Relaxed structures from a DFT study of a vacancy of S next to a vacancy of Zn in ZnS (F-43m)

They can include metastable forms and reference structures, such as a clean host or a free molecule. Learned potentials proposed many of the starting structures, and made any amorphous part.

A periodic cell (127 S and 127 Zn atoms), relaxed in DD-r2SCAN (18.4% exact exchange):
254
Lattice="-10.7866 10.7866 10.7866 10.7866 -10.7866 10.7866 10.7866 10.7866 -10.7866" pbc="T T T"
Zn 10.754 8.097 -8.058
Zn 8.089 10.794 -8.09
S 6.746 9.436 -6.746
Zn 10.783 5.385 -5.382
Zn 8.084 8.088 -5.387
Zn 5.401 10.784 -5.396
S 9.442 9.436 -4.05
S 6.747 12.138 -4.05
S 14.83 4.045 -4.045
S 6.741 6.738 -4.045
S 12.134 6.74 -4.045
S 4.05 9.437 -4.048
Zn 16.178 2.696 -2.692
Zn 2.703 5.386 -2.698
Zn 8.088 5.383 -2.696
Zn 13.481 5.392 -2.69
Zn 5.393 8.083 -2.697
Zn 10.786 8.089 -2.692
Zn 8.093 10.784 -2.704
Zn 5.389 13.457 -2.693
S 12.13 4.041 -1.354
S 9.438 6.739 -1.352
S 6.745 9.437 -1.354
S 4.049 12.116 -1.353
S 4.043 1.351 -1.347
S 1.347 4.049 -1.345
S 6.742 4.042 -1.349
S 4.044 6.742 -1.348
S 1.347 9.439 -1.347
S 1.347 14.831 -1.338
Zn 10.774 0.006 -0.008
Zn 16.175 0.003 -0.004
Zn 2.708 2.695 -0.012
Zn 8.095 2.685 -0.008
Zn 13.48 2.699 -0.003
Zn 0.001 5.396 0.003
Zn 5.394 5.386 -0.007
Zn 10.788 5.39 -0.003
Zn 2.694 8.083 0.002
Zn 8.092 8.085 -0.004
Zn -0.004 10.775 0.009
Zn 5.403 10.77 0.006
Zn 2.711 13.444 -0.014
S 1.349 1.349 1.347
S 12.135 1.349 1.345
S 17.529 1.346 1.342
S -1.348 4.048 1.348
S 4.042 4.049 1.349
S 9.438 4.045 1.345
S 14.828 4.045 1.344
S 6.736 6.744 1.342
S 12.134 6.739 1.344
S 4.043 9.439 1.349
S 9.435 9.44 1.342
S 1.351 12.142 1.345
S 6.744 12.141 1.343
S -1.342 14.835 1.345
S 4.034 14.831 1.349
S 1.347 17.518 1.349
S -1.343 20.227 1.343
S 4.081 -1.309 1.366
S 9.447 -1.35 1.353
S 6.74 1.358 1.353
S 1.344 6.748 1.353
S -1.351 9.441 1.355
Zn 5.389 -2.7 2.723
Zn 10.795 -2.689 2.688
Zn 16.175 -2.698 2.697
Zn 2.708 0.043 2.726
Zn 8.096 0.007 2.676
Zn 13.479 -0.007 2.682
Zn -0.001 2.704 2.697
Zn 5.4 2.706 2.688
Zn 10.786 2.697 2.689
Zn 16.186 2.706 2.688
Zn -2.691 5.401 2.709
Zn 2.693 5.396 2.695
Zn 8.082 5.39 2.682
Zn 13.495 5.406 2.699
Zn -0.016 8.084 2.713
Zn 5.391 8.086 2.697
Zn 10.795 8.097 2.688
Zn -2.714 10.77 2.723
Zn 2.687 10.775 2.7
Zn 8.097 10.786 2.697
Zn -0.007 13.476 2.704
Zn 5.399 13.451 2.729
Zn 2.711 16.194 2.737
S 1.353 -1.346 4.039
S 6.746 -1.343 4.042
S 12.141 -1.347 4.048
S -1.347 1.348 4.043
S 14.843 1.333 4.026
S 9.44 1.351 4.045
S 1.348 4.048 4.045
S 12.136 4.047 4.044
S 17.526 4.04 4.036
S 6.743 4.052 4.048
S 4.042 6.745 4.045
S 14.83 6.741 4.043
S 9.422 6.754 4.026
S 1.342 9.441 4.047
S 6.738 9.444 4.041
S 12.129 9.437 4.036
S -1.348 12.136 4.044
S -4.042 14.825 4.047
S 1.351 14.835 4.039
S 4.049 -4.04 4.064
S 9.457 -4.033 4.06
S 4.056 1.368 4.06
S -1.361 6.751 4.057
S -4.049 9.435 4.063
S 4.035 12.13 4.05
S -1.354 17.519 4.05
Zn 5.403 -5.399 5.41
Zn 10.801 -5.397 5.4
Zn 2.69 -2.686 5.41
Zn 8.093 -2.689 5.397
Zn 13.487 -2.701 5.391
Zn -0.001 0.007 5.394
Zn 5.401 0.003 5.397
Zn 10.786 0 5.386
Zn -2.69 2.717 5.387
Zn 2.693 2.711 5.4
Zn 8.089 2.697 5.386
Zn 13.495 2.668 5.35
Zn -0.013 5.401 5.388
Zn 5.388 5.397 5.391
Zn 10.757 5.406 5.35
Zn -5.301 5.486 5.401
Zn 2.686 8.09 5.394
Zn 8.086 8.098 5.39
Zn -0.027 10.77 5.41
Zn 5.391 10.781 5.399
Zn -2.713 13.457 5.41
Zn 2.687 13.48 5.405
Zn -5.394 16.17 5.394
Zn -2.773 8.038 5.47
Zn -5.446 10.711 5.47
S 9.435 -6.735 6.74
S 6.745 -4.039 6.743
S 12.141 -4.043 6.747
S 4.05 -1.345 6.743
S 9.442 -1.343 6.745
S 1.355 1.346 6.74
S 6.746 1.353 6.745
S 12.14 1.354 6.739
S -1.339 4.04 6.743
S 14.868 4.027 6.703
S 4.047 4.051 6.747
S 9.444 4.051 6.739
S 1.344 6.743 6.741
S 6.74 6.747 6.738
S 12.117 6.779 6.703
S -1.366 9.435 6.745
S 4.041 9.438 6.742
S 9.441 9.444 6.736
S -4.049 12.117 6.745
S 1.341 12.133 6.739
S 6.738 12.139 6.736
S -6.741 14.828 6.741
S -1.351 14.825 6.739
S -4.117 6.784 6.813
S -6.7 9.367 6.813
Zn 13.176 5.087 7.728
Zn -2.705 5.486 7.997
Zn -7.998 10.779 7.997
Zn 10.795 -8.081 8.083
Zn 8.092 -5.389 8.095
Zn 5.393 -2.696 8.097
Zn 10.786 -2.701 8.091
Zn 2.7 0.003 8.095
Zn 8.084 -0.006 8.092
Zn 13.477 -0.017 8.08
Zn 0.009 2.706 8.083
Zn 5.389 2.696 8.091
Zn 10.754 2.665 8.084
Zn 2.688 5.4 8.089
Zn 8.073 5.387 8.08
Zn -0.021 8.098 8.082
Zn 5.386 8.09 8.09
Zn 10.76 8.086 8.094
Zn -2.773 10.711 8.143
Zn 2.686 10.786 8.091
Zn 8.086 10.79 8.082
Zn -5.386 13.463 8.082
Zn -0.016 13.468 8.096
S 9.422 -9.419 9.426
S 6.736 -6.735 9.436
S 4.044 -4.045 9.438
S 9.438 -4.041 9.441
S 1.354 -1.353 9.436
S 6.741 -1.348 9.442
S -1.33 1.333 9.426
S 4.048 1.348 9.441
S 9.433 1.344 9.448
S -4.006 4.027 9.402
S 1.352 4.045 9.441
S 6.741 4.045 9.44
S -1.346 6.741 9.439
S 4.045 6.741 9.439
S 9.419 6.746 9.434
S -4.117 9.367 9.396
S 1.344 9.439 9.437
S 6.74 9.442 9.433
S -1.361 12.123 9.429
S 4.042 12.135 9.435
Zn -2.705 8.183 10.695
Zn -5.301 10.779 10.695
Zn 10.757 -10.743 10.775
Zn 8.082 -8.075 10.79
Zn 5.394 -5.386 10.795
Zn 2.703 -2.695 10.795
Zn 8.088 -2.697 10.797
Zn 0.014 -0.007 10.79
Zn 5.392 -0.001 10.797
Zn -2.654 2.668 10.775
Zn 2.699 2.699 10.79
Zn 8.078 2.694 10.795
Zn -0.003 5.406 10.774
Zn 5.386 5.392 10.789
Zn 10.746 5.408 10.772
Zn 2.688 8.091 10.78
Zn 8.073 8.1 10.793
Zn -5.031 5.087 11.093
Zn -8.397 8.453 11.093
S 6.742 -4.044 12.138
S 4.046 -1.348 12.138
S 1.351 1.349 12.135
S 6.744 1.346 12.141
S -1.348 4.047 12.134
S 4.05 4.041 12.139
S 1.352 6.739 12.136
S 6.741 6.74 12.136
S 4.047 9.434 12.129
S -4.006 6.779 12.153
Zn 5.4 -2.689 13.504
Zn 2.704 0.006 13.496
Zn 0.007 2.697 13.484
Zn 5.387 2.681 13.499
Zn -2.654 5.406 13.512
Zn 2.699 5.39 13.481
Zn 8.078 5.385 13.487
S 4.054 1.337 14.844
S -1.349 1.351 14.829
S 1.351 4.045 14.831
S -4.043 4.051 14.826
S 4.048 6.739 14.832
Zn 2.788 -2.604 16.188
Zn 0.02 0.007 16.173
Zn -2.69 2.697 16.181
Zn 2.704 2.685 16.174
S 1.343 1.358 17.53
S 1.33 -1.309 20.188

A periodic cell (127 S and 127 Zn atoms, charge -2), relaxed in DD-r2SCAN (18.4% exact exchange):
254
Lattice="-10.7866 10.7866 10.7866 10.7866 -10.7866 10.7866 10.7866 10.7866 -10.7866" pbc="T T T"
Zn 8.106 10.782 -8.1
S 6.741 9.449 -6.74
Zn 10.783 5.394 -5.394
Zn 8.097 8.093 -5.401
Zn 5.393 10.808 -5.386
S 9.438 4.046 -4.047
S 14.836 4.045 -4.043
S 6.746 6.742 -4.05
S 12.135 6.747 -4.043
S 4.045 9.439 -4.045
S 9.436 9.449 -4.045
S 6.729 12.158 -4.032
S 4.025 14.955 -3.932
Zn 16.185 2.694 -2.695
Zn 8.086 5.384 -2.694
Zn 13.484 5.395 -2.695
Zn 5.395 8.089 -2.699
Zn 10.783 8.096 -2.695
Zn 2.703 10.8 -2.691
Zn 8.082 10.808 -2.696
Zn 5.387 13.548 -2.69
Zn 2.968 16.452 -2.293
S 12.134 4.045 -1.35
S 4.046 6.738 -1.35
S 14.83 1.347 -1.348
S 1.346 4.044 -1.346
S 6.741 4.04 -1.346
S 9.437 6.741 -1.348
S 6.742 9.439 -1.348
S 4.044 12.146 -1.347
S 1.384 14.868 -1.339
Zn 4.989 16.451 -0.271
Zn 2.968 18.473 -0.271
Zn 10.764 -0.003 0.005
Zn 16.18 -0.001 0.004
Zn 2.714 2.675 -0.018
Zn 8.086 2.675 0.005
Zn 13.479 2.697 0.006
Zn -0.001 5.388 0.004
Zn 5.4 5.385 0.005
Zn 10.786 5.39 0.006
Zn 2.697 8.089 -0.001
Zn 8.089 8.09 0.004
Zn 5.387 10.8 -0.007
Zn 2.685 13.498 0.011
Zn 0.014 16.169 0.012
S 1.362 1.326 1.334
S 6.726 1.337 1.344
S 14.829 4.043 1.35
S 1.347 6.744 1.349
S 12.133 6.74 1.35
S -1.349 9.44 1.347
S 4.049 9.437 1.348
S 6.734 12.151 1.337
S 4.035 14.867 1.313
S 1.383 17.519 1.313
S -1.332 20.218 1.337
S 14.825 -1.336 1.362
S 17.528 1.346 1.352
S 12.131 1.351 1.356
S -1.346 4.037 1.352
S 4.042 4.044 1.35
S 9.44 4.042 1.356
S 6.754 6.735 1.362
S 9.435 9.439 1.352
S 1.344 12.128 1.352
Zn 2.73 -0.089 2.601
Zn 16.178 -2.691 2.7
Zn 8.086 -0.003 2.677
Zn 13.484 0.027 2.724
Zn 0.013 2.675 2.684
Zn 5.396 2.681 2.689
Zn 10.799 2.71 2.719
Zn 16.183 2.705 2.712
Zn -2.7 5.389 2.719
Zn 2.692 5.388 2.697
Zn 8.117 5.395 2.724
Zn 13.501 5.411 2.719
Zn -0.011 8.086 2.707
Zn 5.398 8.089 2.7
Zn 10.795 8.093 2.712
Zn -2.71 10.774 2.716
Zn 2.697 10.787 2.7
Zn 8.084 10.803 2.687
Zn -0.005 13.479 2.701
Zn 5.377 13.524 2.656
Zn -2.697 16.181 2.7
Zn 2.685 16.168 2.682
Zn 0.04 18.86 2.656
S 14.831 -4.046 4.046
S 1.359 -1.355 4.029
S 6.729 -1.361 4.022
S 12.131 -1.348 4.048
S -1.349 1.348 4.045
S 4.032 1.309 4.005
S 9.438 1.348 4.046
S 1.344 4.037 4.043
S 6.741 4.042 4.048
S -1.352 6.747 4.048
S 4.044 6.741 4.046
S 1.349 9.44 4.045
S 6.751 9.438 4.047
S -1.35 12.134 4.046
S 4.053 12.148 4.032
S -4.044 14.833 4.045
S -1.336 17.537 4.032
S 4.044 17.527 4.034
S 14.819 1.388 4.085
S 17.513 4.049 4.057
S 12.149 4.059 4.067
S 9.478 6.73 4.085
S -4.043 9.44 4.052
S 12.139 9.424 4.057
S 1.344 14.828 4.052
Zn 2.703 -2.702 5.38
Zn 8.082 -2.697 5.372
Zn 13.479 -2.696 5.394
Zn 0.009 -0.005 5.377
Zn 5.393 -0.007 5.372
Zn 10.796 0.016 5.398
Zn -2.7 2.716 5.397
Zn 2.697 2.669 5.366
Zn 8.106 2.707 5.398
Zn -0.023 5.389 5.397
Zn 5.393 5.39 5.394
Zn 2.687 8.087 5.397
Zn 8.111 8.09 5.401
Zn -0.019 10.774 5.407
Zn 5.396 10.794 5.386
Zn -2.71 13.465 5.407
Zn 2.697 13.48 5.393
Zn -5.397 16.17 5.397
Zn 13.517 2.792 5.483
Zn 10.882 5.427 5.483
Zn -5.347 5.461 5.474
Zn -2.764 8.04 5.46
Zn -5.444 10.72 5.46
S 12.121 -4.051 6.729
S 6.742 -4.045 6.741
S 4.045 -1.348 6.741
S 9.436 -1.348 6.732
S 1.344 1.346 6.742
S 6.741 1.347 6.732
S 12.146 1.365 6.749
S 4.038 4.032 6.729
S 9.454 4.056 6.749
S 1.343 6.74 6.742
S 6.742 6.742 6.741
S -1.356 9.44 6.74
S 4.045 9.443 6.737
S -4.043 12.128 6.74
S 1.349 12.135 6.74
S 6.751 12.133 6.742
S -1.36 4.049 6.757
S -4.102 6.803 6.798
S -6.681 9.382 6.798
S 9.461 9.426 6.754
S 12.257 6.722 6.855
Zn -2.778 5.461 8.043
Zn -8.023 10.706 8.043
Zn 8.089 -5.397 8.09
Zn 13.478 -5.402 8.083
Zn 5.395 -2.694 8.091
Zn 10.783 -2.698 8.085
Zn 2.693 -0.001 8.09
Zn 8.097 0.008 8.087
Zn -0.016 2.705 8.087
Zn 5.392 2.694 8.085
Zn 10.827 2.738 8.106
Zn 2.688 5.389 8.083
Zn 8.103 5.401 8.096
Zn -0.036 8.089 8.091
Zn 5.392 8.092 8.088
Zn 10.851 8.084 8.096
Zn -2.764 10.72 8.14
Zn 2.687 10.783 8.093
Zn 8.111 10.78 8.09
Zn -5.395 13.448 8.091
Zn -0.011 13.473 8.095
S 6.754 -6.755 9.445
S 4.046 -4.043 9.442
S 9.437 -4.045 9.439
S 1.335 -1.336 9.445
S 6.746 -1.343 9.438
S 12.135 -1.35 9.434
S 4.044 1.347 9.439
S 9.451 1.362 9.43
S 1.347 4.043 9.44
S 6.74 4.045 9.433
S -1.362 6.742 9.438
S 4.041 6.744 9.437
S 9.449 6.741 9.439
S -4.102 9.381 9.377
S 1.343 9.438 9.441
S 6.742 9.439 9.438
S -6.742 12.122 9.438
S -1.352 12.132 9.434
S -1.389 1.388 9.451
S -4.159 4.168 9.458
S -9.316 9.325 9.458
Zn -2.778 8.137 10.72
Zn -5.347 10.706 10.72
Zn 8.117 -8.117 10.786
Zn 5.4 -5.398 10.795
Zn 2.692 -2.69 10.795
Zn 8.086 -2.699 10.796
Zn -0.028 0.027 10.786
Zn 5.39 -0.003 10.796
Zn 10.783 0.001 10.786
Zn 2.69 2.697 10.79
Zn 8.09 2.694 10.786
Zn -2.787 2.792 10.753
Zn -0.022 5.411 10.769
Zn 5.391 5.395 10.786
Zn 2.688 8.097 10.791
Zn 8.103 8.084 10.78
Zn -10.692 10.697 10.753
S -4.159 6.722 12.012
S -6.762 9.325 12.012
S 6.741 -4.047 12.14
S 4.042 -1.348 12.14
S 6.743 1.348 12.134
S 1.34 1.351 12.139
S 4.046 4.045 12.135
S 9.431 4.041 12.139
S -1.371 4.059 12.121
S 1.347 6.74 12.137
S 6.74 6.747 12.135
S -1.36 9.423 12.131
Zn -2.786 5.427 13.388
Zn -5.4 8.084 13.419
Zn 5.392 -2.698 13.518
Zn 2.692 -0.003 13.506
Zn -0.023 2.71 13.47
Zn 5.388 2.686 13.494
Zn 2.69 5.39 13.484
Zn -0.016 8.093 13.475
S 4.045 -4.044 14.845
S -1.349 1.348 14.832
S 4.049 1.345 14.835
S 1.34 4.042 14.829
S -4.052 4.056 14.815
S -1.389 6.73 14.792
Zn 0.019 -0.003 16.183
Zn -2.702 2.707 16.164
Zn 2.692 2.674 16.183
Zn -5.4 5.401 16.167
Zn -0.028 5.395 16.153
Zn 2.763 -2.649 16.261
S 1.352 1.337 17.544
S -1.352 4.042 17.528
S 4.042 4.04 17.529
Zn 0.008 2.681 18.874
S -1.309 1.308 20.237

A periodic cell (127 S and 127 Zn atoms), relaxed in r2SCAN:
254
Lattice="-10.7804 10.7804 10.7804 10.7804 -10.7804 10.7804 10.7804 10.7804 -10.7804" pbc="T T T"
Zn 10.748 8.092 -8.054
Zn 8.084 10.788 -8.085
S 6.742 9.431 -6.741
Zn 10.776 5.382 -5.378
Zn 8.079 8.084 -5.384
Zn 5.396 10.778 -5.392
S 4.081 14.808 -4.081
S 14.821 4.042 -4.042
S 6.737 6.734 -4.042
S 12.126 6.737 -4.042
S 4.047 9.432 -4.046
S 9.436 9.431 -4.047
S 6.742 12.132 -4.048
Zn 16.169 2.695 -2.69
Zn 2.701 5.383 -2.697
Zn 8.083 5.38 -2.694
Zn 13.473 5.389 -2.688
Zn 5.389 8.079 -2.695
Zn 10.779 8.085 -2.69
Zn 8.087 10.778 -2.702
Zn 5.384 13.45 -2.69
S 12.123 4.039 -1.353
S 9.432 6.735 -1.35
S 6.74 9.432 -1.352
S 4.046 12.109 -1.351
S 4.041 1.349 -1.347
S 1.346 4.047 -1.345
S 6.737 4.039 -1.349
S 4.041 6.738 -1.347
S 1.346 9.433 -1.346
S 1.345 14.822 -1.335
Zn 10.768 0.006 -0.008
Zn 16.165 0.003 -0.003
Zn 2.707 2.693 -0.013
Zn 8.09 2.684 -0.008
Zn 13.472 2.698 -0.002
Zn 0.001 5.393 0.003
Zn 5.391 5.383 -0.006
Zn 10.782 5.388 -0.002
Zn 2.692 8.079 0.002
Zn 8.087 8.081 -0.003
Zn -0.005 10.769 0.009
Zn 5.399 10.763 0.007
Zn 2.708 13.435 -0.014
S 1.348 1.349 1.346
S 12.127 1.348 1.345
S 17.518 1.345 1.341
S -1.348 4.046 1.347
S 4.039 4.047 1.348
S 9.433 4.043 1.345
S 14.819 4.043 1.344
S 6.732 6.74 1.342
S 12.127 6.735 1.344
S 4.04 9.433 1.349
S 9.429 9.434 1.341
S 1.349 12.134 1.345
S 6.739 12.133 1.343
S -1.343 14.826 1.345
S 4.03 14.821 1.35
S 1.345 17.507 1.35
S -1.343 20.216 1.342
S 4.081 -1.309 1.364
S 9.441 -1.349 1.352
S 6.735 1.357 1.352
S 1.342 6.744 1.352
S -1.351 9.436 1.354
Zn 5.385 -2.7 2.721
Zn 10.788 -2.688 2.686
Zn 16.165 -2.696 2.696
Zn 2.706 0.041 2.722
Zn 8.091 0.007 2.675
Zn 13.471 -0.006 2.682
Zn -0.001 2.703 2.695
Zn 5.396 2.704 2.686
Zn 10.779 2.695 2.688
Zn 16.177 2.705 2.687
Zn -2.69 5.398 2.707
Zn 2.691 5.393 2.693
Zn 8.078 5.387 2.682
Zn 13.487 5.403 2.698
Zn -0.017 8.079 2.711
Zn 5.388 8.081 2.696
Zn 10.789 8.093 2.687
Zn -2.713 10.764 2.722
Zn 2.686 10.769 2.699
Zn 8.092 10.78 2.696
Zn 5.396 13.444 2.727
Zn -0.009 13.468 2.703
Zn 2.708 16.185 2.736
S 1.352 -1.345 4.038
S 6.742 -1.342 4.039
S 12.133 -1.346 4.045
S -1.346 1.348 4.041
S 9.434 1.35 4.043
S 14.833 1.334 4.025
S 1.347 4.046 4.042
S 6.738 4.049 4.045
S 12.129 4.045 4.042
S 17.516 4.039 4.034
S 4.039 6.741 4.043
S 9.418 6.749 4.025
S 1.34 9.436 4.045
S 6.734 9.438 4.039
S 12.123 9.432 4.034
S -1.348 12.128 4.043
S 4.032 12.123 4.048
S -4.041 14.817 4.045
S 1.349 14.826 4.037
S -1.354 17.509 4.048
S 4.046 -4.038 4.062
S 9.45 -4.031 4.057
S 4.053 1.366 4.057
S -1.361 6.747 4.055
S -4.047 9.43 4.062
Zn 5.399 -5.397 5.408
Zn 10.793 -5.394 5.397
Zn 2.688 -2.685 5.408
Zn 8.087 -2.688 5.393
Zn 13.478 -2.7 5.388
Zn -0.001 0.007 5.391
Zn 5.396 0.003 5.393
Zn 10.779 -0.001 5.383
Zn -2.689 2.716 5.384
Zn 2.691 2.709 5.397
Zn 8.084 2.695 5.383
Zn 13.486 2.669 5.35
Zn -0.013 5.398 5.384
Zn 5.384 5.394 5.388
Zn 10.753 5.402 5.35
Zn -5.296 5.484 5.399
Zn 2.684 8.085 5.391
Zn 8.082 8.093 5.388
Zn -0.028 10.764 5.407
Zn 5.388 10.775 5.396
Zn -2.713 13.449 5.407
Zn 2.686 13.472 5.402
Zn -5.392 16.161 5.391
Zn -2.772 8.031 5.466
Zn -5.445 10.704 5.467
S 9.429 -6.731 6.737
S 6.74 -4.037 6.739
S 12.133 -4.041 6.742
S 4.047 -1.344 6.74
S 9.436 -1.343 6.74
S 1.353 1.345 6.737
S 6.742 1.352 6.74
S 12.132 1.353 6.735
S -1.34 4.039 6.739
S 4.043 4.049 6.742
S 9.437 4.048 6.735
S 1.343 6.739 6.737
S 6.735 6.743 6.735
S 12.111 6.777 6.699
S -1.368 9.43 6.741
S 4.038 9.433 6.738
S 9.435 9.438 6.733
S -4.047 12.109 6.741
S 1.34 12.126 6.735
S 6.734 12.132 6.733
S -6.737 14.82 6.737
S -1.351 14.817 6.735
S -4.12 6.787 6.815
S -6.69 9.356 6.815
Zn 13.167 5.083 7.723
Zn -2.704 5.484 7.99
Zn -7.992 10.772 7.99
Zn 10.789 -8.077 8.078
Zn 8.087 -5.387 8.09
Zn 5.389 -2.695 8.092
Zn 10.779 -2.699 8.086
Zn 2.697 0.003 8.09
Zn 8.079 -0.006 8.087
Zn 13.468 -0.017 8.075
Zn 0.007 2.705 8.078
Zn 5.385 2.695 8.086
Zn 10.748 2.664 8.079
Zn 2.686 5.397 8.084
Zn 8.067 5.384 8.075
Zn -0.022 8.093 8.078
Zn 5.382 8.086 8.085
Zn 10.753 8.081 8.09
Zn -2.772 10.704 8.14
Zn 2.684 10.78 8.086
Zn 8.082 10.783 8.078
Zn -5.383 13.455 8.078
Zn -0.017 13.46 8.092
S 9.418 -9.415 9.422
S 6.732 -6.732 9.431
S 4.041 -4.043 9.433
S 9.432 -4.039 9.436
S 1.352 -1.352 9.431
S 6.737 -1.347 9.437
S -1.331 1.334 9.422
S 4.045 1.348 9.436
S 9.427 1.343 9.442
S -4.005 4.027 9.394
S 1.35 4.043 9.436
S 6.736 4.042 9.435
S -1.347 6.737 9.434
S 4.042 6.738 9.433
S 9.412 6.742 9.429
S -4.121 9.356 9.384
S 1.343 9.434 9.432
S 6.735 9.437 9.428
S -1.361 12.116 9.424
S 4.039 12.128 9.43
Zn -2.704 8.18 10.687
Zn -5.296 10.772 10.687
Zn 10.753 -10.74 10.769
Zn 8.078 -8.072 10.784
Zn 5.391 -5.383 10.788
Zn 2.701 -2.693 10.788
Zn 8.083 -2.695 10.791
Zn 0.013 -0.006 10.784
Zn 5.389 -0.001 10.791
Zn -2.655 2.669 10.769
Zn 2.696 2.698 10.783
Zn 8.073 2.692 10.789
Zn -0.004 5.403 10.768
Zn 5.382 5.389 10.783
Zn 10.739 5.405 10.767
Zn 2.686 8.087 10.774
Zn 8.067 8.096 10.787
Zn -5.028 5.082 11.089
Zn -8.394 8.448 11.089
S 6.737 -4.041 12.132
S 4.043 -1.347 12.132
S 1.35 1.348 12.128
S 6.74 1.345 12.135
S -1.347 4.044 12.127
S 4.047 4.039 12.132
S 1.35 6.735 12.128
S 6.736 6.737 12.129
S -4.005 6.777 12.144
S 4.043 9.429 12.122
Zn 5.397 -2.687 13.496
Zn 2.702 0.006 13.487
Zn 0.006 2.695 13.476
Zn 5.383 2.68 13.492
Zn -2.656 5.402 13.502
Zn 2.696 5.388 13.474
Zn 8.073 5.382 13.479
S 4.041 -4.043 14.822
S -1.348 1.35 14.821
S 4.051 1.335 14.836
S -4.041 4.048 14.818
S 1.35 4.043 14.823
S 4.045 6.735 14.823
Zn 2.788 -2.6 16.179
Zn 0.02 0.007 16.164
Zn -2.689 2.695 16.172
Zn 2.702 2.683 16.165
S 1.343 1.357 17.52
S 1.331 -1.308 20.174
